DFT-r2SCAN run on Rh₈Dy₃Sb₄ (space group Fm3̄m) finished: density = 11.09 g/cm3, E_hull (compound itself excluded from the hull) = -7 meV per atom, DOS(E_F) = 0.57 per eV per atom
DFT (LDA) run on titanium aluminium carbide 312 MAX phase finished: density = 4.44 g/cm3, E_hull (compound itself excluded from the hull) = -9 meV per atom, DOS(E_F) = 0.29 per eV per atom [lab value: density = 4.25 g/cm³ (hexagonal MAX phase, theoretical density)]
DFT-r2SCAN run on Sc32CSe8S24 (space group Fmm2), no spin finished: density = 3.96 g/cm3, atomisation energy per atom = 5.46 eV atom⁻¹, DOS(E_F) = 0.408 per eV per atom
DFT-HSE06 run on MoV₇La₈O₃₂ (space group P1) finished: density = 5.13 g/cm3, E_hull (compound itself excluded from the hull) = 36 meV per atom
r²SCAN+rVV10 run on Pb₁₁MgBa (space group C2/m) finished: density = 9.85 g/cm3, E_hull (compound itself excluded from the hull) = 46 meV per atom, atomisation energy per atom = 3.07 eV atom⁻¹, DOS(E_F) = 0.43 per eV per atom
optB86b-vdW run on Nb₃Te₂ (space group I4/mmm) finished: density = 7.91 g/cm3, E_hull (compound itself excluded from the hull) = -9 meV per atom, DOS(E_F) = 0.52 per eV per atom
r²SCAN+rVV10 run on CrI₂Cl (space group C2/m) finished: density = 4.53 g/cm3, E_hull (compound itself excluded from the hull) = 21 meV per atom, atomisation energy per atom = 2.93 eV atom⁻¹
r²SCAN+rVV10 run on ZrSe₂S (space group P2₁/m) finished: density = 5.13 g/cm3, E_hull (compound itself excluded from the hull) = -14 meV per atom, atomisation energy per atom = 4.95 eV atom⁻¹
HSEsol run on Hg₂₇NS₂₆ (space group F4̄3m) finished: density = 7.83 g/cm3, E_hull (compound itself excluded from the hull) = 69 meV per atom
DFT-PBEsol run on Rh2WO6 (space group P42/mnm) finished: density = 8.43 g/cm3, E_hull (compound itself excluded from the hull) = 29 meV per atom, DOS(E_F) = 0.14 per eV per atom
DFT-r2SCAN run on TiGe2O6 (space group C2/c) finished: density = 4.15 g/cm3, E_hull (compound itself excluded from the hull) = 51 meV per atom, atomisation energy per atom = 5.55 eV atom⁻¹
r²SCAN+D4 run on Al₂Te₄O₁₁ (space group P1) finished: density = 4.46 g/cm3, E_hull (compound itself excluded from the hull) = 111 meV per atom
r²SCAN+rVV10 run on In₂AgAsS₂ (space group I4̄m2) finished: density = 5.17 g/cm3, E_hull (compound itself excluded from the hull) = 54 meV per atom, atomisation energy per atom = 3.41 eV atom⁻¹
DFT-r2SCAN run on Ga₃RhY₃ (space group Cmcm) finished: density = 6.43 g/cm3, E_hull (compound itself excluded from the hull) = 68 meV per atom, atomisation energy per atom = 4.53 eV atom⁻¹, DOS(E_F) = 0.63 per eV per atom
DFT-r2SCAN run on B19 IrW (space group Pmma) finished: density = 21.02 g/cm3, E_hull (compound itself excluded from the hull) = -26 meV per atom, atomisation energy per atom = 7.84 eV atom⁻¹, DOS(E_F) = 0.59 per eV per atom
r²SCAN+rVV10 run on CsSbI₄ (space group C2/c) finished: density = 4.46 g/cm3, E_hull (compound itself excluded from the hull) = 59 meV per atom, atomisation energy per atom = 2.39 eV atom⁻¹
DFT-r2SCAN run on ZnPtZr (space group Pnma) finished: density = 11.18 g/cm3, E_hull (compound itself excluded from the hull) = 38 meV per atom, atomisation energy per atom = 5.16 eV atom⁻¹, DOS(E_F) = 0.52 per eV per atom
DFT-r2SCAN run on In₃Cu₉La₂ (space group Pnnm) finished: density = 8.37 g/cm3, E_hull (compound itself excluded from the hull) = 22 meV per atom, atomisation energy per atom = 3.82 eV atom⁻¹, DOS(E_F) = 0.34 per eV per atom
DFT-r2SCAN run on Ga₃ZnZr₂ (space group Cm) finished: density = 7.33 g/cm3, E_hull (compound itself excluded from the hull) = 0 meV per atom, atomisation energy per atom = 4.17 eV atom⁻¹, DOS(E_F) = 0.36 per eV per atom
r²SCAN+rVV10 run on Zr₂HfGe₂ (space group P4/mbm) finished: density = 8.81 g/cm3, E_hull (compound itself excluded from the hull) = -6 meV per atom, atomisation energy per atom = 6.24 eV atom⁻¹, DOS(E_F) = 0.72 per eV per atom
DFT-r2SCAN run on Bi₇GeRu₁₆O₄₈ (space group P3̄1m) finished: density = 7.36 g/cm3, atomisation energy per atom = 4.72 eV atom⁻¹, DOS(E_F) = 0.201 per eV per atom
DFT-r2SCAN run on AuY₂Te (space group Cmcm) finished: density = 7.79 g/cm3, E_hull (compound itself excluded from the hull) = 28 meV per atom, atomisation energy per atom = 4.73 eV atom⁻¹, DOS(E_F) = 0.48 per eV per atom
DFT-r2SCAN run on SnZnMgO₄ (space group P4₁22) finished: density = 5.64 g/cm3, E_hull (compound itself excluded from the hull) = -18 meV per atom, atomisation energy per atom = 4.66 eV atom⁻¹
DFT-r2SCAN run on GaCu₆Pd₁₂ (space group R3̄) finished: density = 10.87 g/cm3, E_hull (compound itself excluded from the hull) = 33 meV per atom, atomisation energy per atom = 4.12 eV atom⁻¹, DOS(E_F) = 0.65 per eV per atom